Task: estimate the r²SCAN-D4//ωB97X-D3(BJ) result for the gas-phase dissociative electron attachment e⁻ + InH(NEtMe) → In(NEtMe)⁻ + H (remark: not checked against measurements).
Answer: thermochemical threshold at 0 K 0.92 eV